Computed values

r2SCAN run on NiTaNb2W4 [C2/m], (001)-plane biaxial strain: -1% finished: computed band gap = 0.0 eV
r²SCAN+SOC run on ScHfAu4Si2 [Amm2] finished: density of states within about 0.2 eV of the Fermi level = 0.273 states/eV per atom
HSEsol run on MnFe4Co2Pd [I4/mmm] finished: net moment = 2.5 μB/atom
SCAN+rVV10 run on Cu3TaS3Te [R3m], [1-100] axis strained uniaxially by +2% finished: hole mass (harmonic mean over directions) = 0.656 m_e
LDA run on Sr2ScAuO6 [Fm-3m] (remark: doubtful: it includes the strain energy of another functional's geometry) finished: energy of formation = -2.4 eV/atom
LC-ωPBE+SOC run on Pb4ZnSe2Te3 [I4mm] finished: computed smallest direct gap = 2.989 eV
HSE06 run on NaMgAsO4 [I-4] finished: mean electron mass = 0.48 m_e
WC run on Y3PdLi2 [P4/mmm] finished: density of states within about 0.2 eV of the Fermi level = 1.048 states/eV per atom